- gaseous AsClBr, name: bromochloroarsenic: binary-encounter-Bethe (BEB) theory on G0W0 levels//ωB97X-D3(BJ) (remark: not checked against measurements) total electron-impact ionization cross section at 70 eV 11.7 Å², total electron-impact ionization cross section at 100 eV 10.9 Å², total electron-impact ionization cross section at 200 eV 8.08 Å², total electron-impact ionization cross section at 500 eV 4.49 Å², total electron-impact ionization cross section at 1000 eV 2.66 Å²
- AlCo (Pm-3m), cleavage fracture on (211) planes, interlayer spacing 1.15 Å at the cut, mixed Co/Al termination on both faces: r2SCAN (remark: alternating moments, which are left out, would lower it) traction (at a rigid opening of 0.15 Å) 20.8 GPa, traction (at a rigid opening of 0.3 Å) 32.5 GPa, traction (at a rigid opening of 0.45 Å) 38.0 GPa, traction (at a rigid opening of 0.6 Å) 39.4 GPa, traction (at a rigid opening of 0.8 Å) 37.6 GPa, traction (at a rigid opening of 1.05 Å) 31.8 GPa
- O-doped GaP (F-43m, 3.9×10²⁰ cm⁻³, 1.56% of P sites substituted), periodic dopants in charge state q = 0, undoped lattice parameters from r2SCAN, w/o SOC: r2SCAN (remark: not checked against measurements) energy of the conduction valley at L relative to the band edge (undoped host) 0.184 eV, change on doping in the energy of the conduction valley at L relative to the band edge 0.001 eV, energy of the conduction valley at Γ relative to the band edge (undoped host) 0.486 eV, change on doping in the energy of the conduction valley at Γ relative to the band edge 0.042 eV
- a-GaZnO (Ga:Zn = 1:1), Zn atom (bonded to 4 O at 1.94 to 2.10 Å), quenched, defect-free, sample ID 7: HSE06 on r2SCAN geometries (remark: such values missed their lab check; a learned potential made the glass) quadrupole coupling C_Q of ⁶⁷Zn 11.7 MHz
- amorphous indium gallium zinc oxide with an atomic ratio of In:Ga:Zn = 1:1:2, O atom (bonded to 2 In and 2 Zn at 1.97 to 2.29 Å), quenched, defect-free, sample ID 8: HSE06 on r2SCAN geometries (remark: such values missed their lab check; a learned potential made the glass; the sign means little, as η is near 1) quadrupole coupling C_Q of ¹⁷O 1.63 MHz
- a Si vacancy near the interface of SiO2 on Si(111), 4.9 Å into the Si from interface 1, at a site bonded to 4 Si, Fermi level at the VBM of Si, against Si: r2SCAN (remark: one site in one model; the defect moves or rebonds away from this site; not checked against measurements) formation energy (charge -2) 5.18 eV
- gas-phase oxidative addition of PH3 to Rh(CH2CHCH2)(CO)2 to form RhH(CH2CHCH2)(PH2)(CO)2: transition-state theory with Eckart tunneling on PBE0-D3(BJ)//ωB97X-D3(BJ) (remark: the same calculation in ωB97M-V missed its lab check on rates; part of the path wasn't followed, so the barrier may be higher; may be far slower at low pressure) log10 of the rate constant in cm³ molecule⁻¹ s⁻¹ (100 °C, high-pressure limit) -18.9, log10 of the rate constant in cm³ molecule⁻¹ s⁻¹ (200 °C, high-pressure limit) -17.8, log10 of the rate constant in cm³ molecule⁻¹ s⁻¹ (300 °C, high-pressure limit) -17.0, log10 of the rate constant in cm³ molecule⁻¹ s⁻¹ (400 °C, high-pressure limit) -16.5
- Mg-doped layered hexagonal BeO (4.17% of cation sites, layers held flat), fully relaxed, single Be46Mg2O48 SQS: r2SCAN+rVV10 volume per cation site 16.19 Å³, c/a ratio 1.870
- the reaction Co(EtCp)2(g) + 4 chd(g) → Co(s) + 19/3 C6H6(g) + 6 H2(g), chd: 1,3-cyclohexadiene: r2SCAN+rVV10//rev-vdW-DF2 (remark: this method missed its lab check, putting depositions too far uphill) electronic reaction energy 0.14 eV, reaction free energy with each gas at 1 bar (200 °C) -5.17 eV, reaction free energy with each gas at 1 bar (300 °C) -6.02 eV, reaction free energy with each gas at 1 bar (400 °C) -6.89 eV
- amorphous HfO2 on amorphous InGaZnO4, O atom (bonded to 1 H at 0.97 Å, 1 Ga at 1.94 Å, 1 Zn at 2.06 Å and 1 In at 2.29 Å; bonded to the added H; 5.5 Å into the amorphous InGaZnO4 from the interface) at an O vacancy with added 2 H (charge +2; 5.1 Å into the amorphous InGaZnO4 from the interface) in a stack: HSE06 ΔSCF (remark: atoms' shifts narrowly missed their lab check; one small model of the interface; includes a wider rearrangement of the stack; the passivant doesn't stay bonded at the defect) core-level O 1s binding-energy shift (relative to the same atom without the defect) 2.63 eV
- reaction NiCp(NO)(g) + SiH4(g) → NiSi(s) + 4/5 CpH(g) + CO(g) + 3/5 H2(g) + NH3(g): ωB97M-V with measured sublimation enthalpies and rev-vdW-DF2's formation energy of the solid (remark: this method missed its lab check) reaction enthalpy at 298 K -4.63 eV
- Ru (P63/mmc), Ti randomly substituted for Ru, 6.2 defects per 100 lattice sites: PBEsol typical distance from Ti to the nearest Ti 3.55 Å, typical distance from Ti to the nearest Ru 2.63 Å, typical distance from Ru to the nearest Ru 2.61 Å
- HBr/β-Si3N4(10-10) (0.8 molecules nm⁻² adsorbed on the clean surface), 1.32 nm² surface cell: RPBE//r2SCAN+rVV10 (remark: a rebuilt layer, which a real surface needn't reach) shift of the vacuum level from the unmodified surface (against the potential deep in the slab) -0.15 eV
- HfF4 (100), top Hf atom (originally bonded to 6 F) carrying 3 tfac (the surface has 3 F fewer; tfac = trifluoroacetylacetonate), 1.52 nm² surface cell: r2SCAN+rVV10 (remark: a state may be metastable; crowded by its periodic images) Bader charge of the Hf atom 2.95 e, total Bader charge of the ligands -1.92 e, outward displacement of the Hf atom 0.14 Å, length of the Hf atom's shortest bond to the surface 2.08 Å, number of the Hf atom's remaining bonds to the surface 5
- aqueous-phase reaction [Zn(H2O)6]²⁺ + C6H15NO3 → [Zn(C6H15NO3)(H2O)2]²⁺ + 4 H2O, ligand, in any protonation state: triethanolamine: ωB97M-V/SMD//B3LYP-D4 with no outer waters (remark: this method missed its lab check; the method's mean absolute error on like measurements is 9.3 log units) log10 of the binding constant at 25 °C 9.7, standard Gibbs energy of reaction at 25 °C -55.3 kJ/mol
- clean Si(100) (p(2×2), buckled dimers), one impact of a neutral 5 eV F atom, launched straight down at a 0 K slab, toward a spot 0.1 Å from the highest Si atom, on a line 0.10 Å from a top Si and 1.82 Å from another Si 1.4 Å below the top, depths counted down from the highest host atom, negative values lying above it: r2SCAN molecular dynamics (remark: the total energy wasn't well conserved; one trajectory, not a mean) gain in potential energy (at 1.2 fs) -0.95 eV, gain in potential energy (at 9.1 fs) -1.68 eV, gain in potential energy (at 16.4 fs) -3.69 eV, gain in potential energy (at 22.9 fs) -3.35 eV, gain in potential energy (at 26.1 fs) 1.47 eV, gain in potential energy (at 51.6 fs) -0.36 eV
- In2O3 (amorphous), In atom (bonded to 5 O and 1 H; to 6 O without the defect; 2.20 Å from the defect) at interstitial H (charge -1; as H on metal; nearest metals In at 2.1 Å, In at 2.2 Å, In at 2.4 Å, In at 2.5 Å and In at 3.2 Å): HSE06 on r2SCAN geometries (remark: such values missed their lab check, which had only other elements; a learned potential made the glass; usually not the lowest form at this charge; includes a lasting rearrangement of the glass) quadrupole coupling C_Q of ¹¹⁵In -206 MHz
- cubic GaAs, S_{As}–Cu_{Ga} pair, trigonal C_3v center, charge q = -1: HSE06 at r2SCAN's lattice bond length S-Cu (at the defect, 64-site cell, one k-point) 2.385 Å
- a-GaZnO (Ga:Zn = 2:1), H atom (neighbours Ga at 1.72 Å (which has 3 O), Ga at 1.74 Å (4 O); nearest O at 2.69 and 2.82 Å) at an O vacancy holding one H (charge 0; as H on metal; the missing O was bonded to 2 Ga and 1 Zn; nearest metals Ga at 1.8 Å, Ga at 1.9 Å, Zn at 3.3 Å, Ga at 3.3 Å and Ga at 3.3 Å): r2SCAN (remark: a learned potential made the glass; the structure isn't a minimum in HSE06; it may ionize in a larger cell; this form is never the stable one in HSE06) net s spin on the atom (in its PAW sphere) 0.002 electrons
- a-InZnO (In:Zn = 1:1), O atom (of a hydroxyl; neighbours Zn at 2.06 Å (which has 5 O), Zn at 2.14 Å (6 O), In at 2.18 Å (6 O); H at 0.972 Å; 0.97 Å from the defect) at interstitial H (charge +1; as a hydroxyl; nearest metals Zn at 2.5 Å, Zn at 2.5 Å, Zn at 2.5 Å, In at 2.7 Å and In at 2.8 Å), smeared by 1 eV, energy axis anchored to the peak position measured for ZnO: r2SCAN with a full core hole (remark: not checked against measurements; a learned potential made the glass; includes a lasting rearrangement of the glass) peak cross-section of the O K-edge absorption (1st of 2 peaks) 1.32 Mb, peak cross-section of the O K-edge absorption (2nd of 2 peaks) 0.85 Mb
- reaction 5 Ti(C6H6)2(g) + 3/2 Si3H8(g) → Ti5Si3(s) + 10 C6H6(g) + 3 H2(g) + 3/2 SiH4(g): RPBE//rev-vdW-DF2 (remark: this method missed its lab check, putting depositions too far uphill) electronic reaction energy -8.58 eV, reaction free energy with each gas at 1 bar (200 °C) -13.19 eV, reaction free energy with each gas at 1 bar (300 °C) -14.13 eV, reaction free energy with each gas at 1 bar (400 °C) -15.07 eV
- C in place of Si close to the boundary between the SiO2 film and the 4H-SiC(1-100) substrate, d = 1.3 Å from interface 1 into a-SiO2, local coordination 4 × O: r2SCAN (remark: one site in one model; shallow levels aren't counted) stable charge across the gap of 4H-SiC 0.00 e
- second transition-state structure of HCl-mediated In-O bond rupture in aqueous In(OH)2(H2O)-OSi(OH)3 (In silicate cluster), 3 further explicit waters, etchant at 1 mol/L, its parts already together, a path on which the metal first binds the new group; at this point: 2 H transfers: B3LYP-D4/C-PCM In-O distance (bond to the leaving group) 2.278 Å, magnitude of the imaginary frequency 634 cm-1
- TaC (Fm-3m), unsupported (100) film with a thickness of 2.9 nm, made, number of atomic layers N = 13: PBEsol on rescaled r2SCAN geometries (remark: this method missed its lab check on elements' work functions) work function 3.78 eV
- Br adsorbed on clean Rh(100), coverage 13.9 nm⁻², 1.15 nm² surface cell: rev-vdW-DF2//r2SCAN+rVV10 (remark: a rebuilt layer, which a real surface needn't reach; its electronic state is in doubt; r2SCAN+rVV10 missed its lab check on level shifts) work function 5.64 eV, change in work function from the unmodified surface 0.26 eV
- corundum (Al2O3), Si_{Al}, spin magnetic moments of 1 and 0 μB in charge states 0 and -1, respectively, metastable in charge state -1: HSE06 (remark: one charge is never the lowest (negative U)) transition level above valence band (0/-1) 6.86 eV, transition level below conduction band (0/-1) 1.26 eV
- ordered Hf0.5Zr0.5O2 (Pc), La_{Hf}–Ga_{Hf} pair, polar orthorhombic phase, Hf and Zr in alternate (001) planes, charge -2, atom: O with 1 Ga at 1.91 Å, 1 Zr at 2.04 Å and 1 La at 2.30 Å, 1.9 Å from the defect: HSE06 ΔSCF on r2SCAN geometries (remark: such values missed their lab check) core-level O 1s binding-energy shift (relative to the same site in the perfect crystal) -0.53 eV, core-level O 1s binding-energy shift (relative to the mean over O's sites in the perfect crystal) -0.77 eV
- cleavage of CH3CO* into CH3C* and O* on Al/Cu-terminated η2-CuAl(001) (setting with b shortest and a longest): rev-vdW-DF2 (remark: not checked against measurements) reaction energy (each species adsorbed separately) -0.41 eV
- Sc-doped wurtzite ZnO with Sc on 12.5% of cation sites and charge-compensating vacancies on 6.25% of cation sites, unstressed, one Zn39Sc6O48 SQS, +P to −P along the lowest unconstrained path located, 48 f.u. switched: r2SCAN+rVV10 volume per cation site (at the transition state) 23.08 Å³, c/a ratio (at the transition state) 1.384, theoretical band gap (at the transition state) 1.9 eV
- substitution of Si by Ru at the coherent interface formed by C54 TiSi2(001) and the O-terminated (0001) surface of α-quartz SiO2, one solute in every 0.59 nm², 1:1 surface cells coincident, 0.1° twist, SiO2 lattice strained by -2.9% and -3.4%, axes ordered from a (shortest) to c (longest): RPBE (remark: not checked against measurements; an idealized interface, with no sites tried inside the SiO2) segregation energy from a substitutional site in bulk TiSi2 (negative if bound) (most stable site) -1.76 eV
- amorphous In-Ga-Zn oxide (In:Ga:Zn = 1:3:6), Zn atom (bonded to 4 O; 2.86 Å from the defect) at an O vacancy (charge 0; the missing O was bonded to 4 Zn; nearest metals Zn at 1.6 Å, Zn at 1.8 Å, Zn at 1.8 Å, Zn at 2.9 Å and Zn at 3.1 Å): r2SCAN (remark: such values missed their lab check; a learned potential made the glass) quadrupole coupling C_Q of ⁶⁷Zn 29.9 MHz, field-gradient asymmetry η 0.35
- TaB2 (P6/mmm), Mn interstitial migration: r2SCAN Bader charge of Mn (at the transition state) -0.07 e, magnetic moment of Mn (at the transition state) 0 μB, relaxation volume (at the transition state) 18.4 Å³, shortest Mn-B distance (at the transition state) 1.97 Å, shortest Mn-Ta distance (at the transition state) 1.98 Å